Computed values

the H adatom on mixed OH/H$_{2}$O-terminated GaN(0001), 3:1 OH:H$_{2}$O on the top Ga atoms (surface concentration 0.95E14 cm-2) was studied in r2SCAN+rVV10 (remark: not checked against measurements; a self-trapped state could be lower; the gap nearly closes, so it's sensitive to the cell and method; distant slab atoms move, so it may depend on the cell's size; the slab has an unscreened polarization field; the surface is metastable, as it has a lower form), where its electronic adsorption energy ΔE$_{ads}$, exothermic negative equals -1.48 eV and its ΔE$_{ads}$ relative to ½ H$_{2}$(g) equals 0.86 eV.
GaI$_{3}$ adsorbed on the α-cristobalite SiO$_{2}$ (101) surface (4.9 single silanols nm⁻²) (undissociated, 0.61 molecules/nm²) was studied in HSE06-D3//r2SCAN+rVV10 (remark: the same calculation in r2SCAN+rVV10 missed its lab check; counts from the monomer, though the vapour can be largely dimers), where its electronic adsorption energy ΔE$_{ads}$, exothermic negative equals -1.34 eV.
Within rev-vdW-DF2, SiH$_{2}$I$_{2}$ adsorbed on the Ru(0001)(2×2)-O surface with O in hcp hollows at 1/4 ML (undissociated, 0.99 molecules/nm²) (remark: not checked against measurements; at best metastable, as a reacted form is lower in r2SCAN+rVV10) is found to have an electronic adsorption energy ΔE$_{ads}$, exothermic negative of -1.20 eV.
EtOH adsorbed on bare β-Si3N4(0001) (coverage 0.67 per nm², intact) was studied in rev-vdW-DF2//r2SCAN+rVV10 (remark: not checked against measurements; the surface is metastable, as it has a lower form; at best metastable, as a reacted form is lower in r2SCAN+rVV10), where its electronic adsorption energy ΔE$_{ads}$, exothermic negative equals -0.39 eV.
the BCl$_{3}$ adsorbate on Mo(321) was studied in rev-vdW-DF2 (remark: this method missed its lab check; some starts fell apart, so it may be short-lived), where its adsorbate binding energy (negative = attractive) equals -2.36 eV and its formation energy E$_{f}$ with respect to gaseous HCl, BH$_{3}$ and H$_{2}$ equals -4.77 eV.
Within r2SCAN+rVV10, W(NtBu)2(NMe2)2 adsorbed on bare Ge(100), with buckled dimers (p(2×2)) (undissociated, 0.39 molecules/nm²) (remark: this method missed its lab check) is found to have an electronic adsorption energy ΔE$_{ads}$, exothermic negative of -2.31 eV.
hydrogen adatom on amorphous HfO$_{2}$ with a surface OH density of 6.7 per nm² (surface concentration 0.84E14 cm-2) was studied in r2SCAN+rVV10 (remark: not checked against measurements; one small patch, and a learned potential made the glass), where its electronic adsorption energy ΔE$_{ads}$, exothermic negative equals -0.72 eV and its ΔE$_{ads}$ relative to ½ H$_{2}$(g) equals 1.61 eV.
Within RPA@PBEsol//r2SCAN+rVV10, H$_{2}$O on clean β-Ga$_{2}$O$_{3}$(010) (undissociated, 0.73 molecules/nm²) (remark: the surface is metastable, as it has a lower form) is found to have an electronic adsorption energy ΔE$_{ads}$, exothermic negative of -1.51 eV.
HNCO-adsorbed hydroxylated α-Al$_{2}$O$_{3}$ (0001) surface, 15.3 bridging OH groups/nm² (undissociated, 0.73 molecules/nm²) was studied in rev-vdW-DF2//r2SCAN+rVV10 (remark: not checked against measurements), where its electronic adsorption energy ΔE$_{ads}$, exothermic negative equals -0.62 eV.
Within RPBE-D3//r2SCAN+rVV10, Ta(NMe2)5 adsorbed on Si(100)-(2×1), with one F on each dimer atom (undissociated, 0.85 molecules/nm²) (remark: not checked against measurements; at best metastable, as a reacted form is lower in r2SCAN+rVV10) is found to have an electronic adsorption energy ΔE$_{ads}$, exothermic negative of -0.50 eV.
Within rev-vdW-DF2//r2SCAN+rVV10, SiMe3(NHSiMe3) adsorbed on a free monolayer of MoS2, with one top S in 16 missing (undissociated, 0.72 molecules/nm²) (remark: not checked against measurements) is found to have an electronic adsorption energy ΔE$_{ads}$, exothermic negative of -0.61 eV.
Within optB88-vdW//rev-vdW-DF2, SiH$_{2}$Br$_{2}$/C49-TiSi$_{2}$(021) (Si-terminated, a < c < b) (remark: the same calculation in rev-vdW-DF2 missed its lab check; some starts fell apart, so it may be short-lived) is found to have an adsorbate binding energy (negative = attractive) of -0.48 eV and a formation energy E$_{f}$ with respect to gaseous HBr, SiH$_{4}$ and H$_{2}$ of -2.05 eV.
Within rev-vdW-DF2, the AlH$_{2}$(acac) adsorbate on Cu(111) (acac: acetylacetonate) (remark: this method missed its lab check; some starts fell apart, so it may be short-lived) is found to have an adsorbate binding energy (negative = attractive) of -1.41 eV and a reaction energy to form it from solid aluminum and gaseous CH$_{4}$, H$_{2}$O and H$_{2}$ of 2.83 eV.
Within r2SCAN+rVV10, O$_{2}$ on θ-TaN(0001) with a full NH layer in place of the next N layer (undissociated, 1.12 molecules/nm²) (remark: not checked against measurements; the program warned about an electronic state; an idealized termination) is found to have an electronic adsorption energy ΔE$_{ads}$, exothermic negative of -0.34 eV.
SiH$_{3}$N(CH$_{3}$)$_{2}$(ads) on NbSi$_{2}$(10$\bar{1}$2) with Si termination was studied in RPBE//rev-vdW-DF2 (remark: the same calculation in rev-vdW-DF2 missed its lab check; some starts fell apart, so it may be short-lived), where its adsorbate binding energy (negative = attractive) equals -0.55 eV and its formation energy referenced to gas-phase CH$_{4}$, NH$_{3}$, SiH$_{4}$ and H$_{2}$ equals 1.58 eV.
Within r2SCAN+rVV10//rev-vdW-DF2, CH$_{3}$ on Al-terminated θ-CuAl$_{2}$(001) with 9.6 preadsorbed Cl atoms per nm² (in-plane cell area 1.46 nm²) (remark: the same calculation in rev-vdW-DF2 missed its lab check on clean surfaces; the surface itself rearranges; an adsorbed state may be short-lived; the layer has a lower arrangement that the search missed; may include a further rebuilding of the surface) is found to have an adsorbate binding energy (negative = attractive) of -1.93 eV and a ΔΔE_ads vs. clean surface (positive = weaker binding) of 0.18 eV.
Within optB88-vdW//rev-vdW-DF2, the CH$_{3}$F adsorbate on Rh(211) (remark: the same calculation in rev-vdW-DF2 missed its lab check) is found to have an adsorbate binding energy (negative = attractive) of -0.40 eV and a formation energy E$_{f}$ with respect to gaseous CH$_{4}$, HF and H$_{2}$ of 0.67 eV.
Within RPBE-D3//r2SCAN+rVV10, pyridine adsorbed on fluorinated rutile TiO2(110), with 5.2 terminal F and 5.2 bridging F per nm² (undissociated, 0.87 molecules/nm²) (remark: not checked against measurements; depends on the slab's thickness; the surface is metastable, as it has a lower form) is found to have an electronic adsorption energy ΔE$_{ads}$, exothermic negative of -0.50 eV.
chd adsorbed on N/Ti-terminated TiN(100) (chd: 1,3-cyclohexadiene) was studied in optB88-vdW//rev-vdW-DF2 (remark: the same calculation in rev-vdW-DF2 missed its lab check), where its adsorbate binding energy (negative = attractive) equals -0.93 eV and its formation energy with CH$_{4}$(g) and H$_{2}$(g) as reference states equals 5.58 eV.
Within r2SCAN+rVV10, Mo(C6H6)2 adsorbed on 4H-SiC(0001), with one OH on each top Si atom (coverage 1.02 per nm², intact) (remark: not checked against measurements; the gap nearly closes, so it's sensitive to the cell and method; an idealized termination) is found to have an electronic adsorption energy ΔE$_{ads}$, exothermic negative of -0.57 eV.
Within ωB97M-V//r2SCAN+rVV10, Mo(CO)6 adsorbed on AlN(0001), with NH2 on three in four of the top Al atoms and NH3 on the rest (coverage 1.00 per nm², intact) (remark: not checked against measurements; the slab has an unscreened polarization field) is found to have an electronic adsorption energy ΔE$_{ads}$, exothermic negative of -0.51 eV.
Within ωB97M-V//r2SCAN+rVV10, adsorbed SiH$_{3}$(NiPr$_{2}$) on the clean p(2×2)-reconstructed Si$_{0.5}$Ge$_{0.5}$(100) surface with buckled dimers (undissociated, 0.82 molecules/nm²) (remark: the same calculation in r2SCAN+rVV10 missed its lab check; one random arrangement of the alloy) is found to have an electronic adsorption energy ΔE$_{ads}$, exothermic negative of -1.24 eV.